Formula & Space group & Functional & Result \\
\hline
lanthanum hafnium oxide La₂HfO₅ & C2/c, no. 15 & r²SCAN & electrons per atom (filled shells, O 2p) 4.8; band centre from the valence band top (filled shells, O 2p) -1.62 eV \\
NiCrO₄·H₂O & C2/c, no. 15 & r²SCAN+U & electrons per atom (filled shells, Ni 3d) 8.1; band centre from the valence band top (filled shells, Ni 3d) -2.53 eV; electrons per atom (filled shells, Cr 3d) 3.9; band centre from the valence band top (filled shells, Cr 3d) -3.95 eV; electrons per atom (filled shells, O 2p) 4.8; band centre from the valence band top (filled shells, O 2p) -3.00 eV \\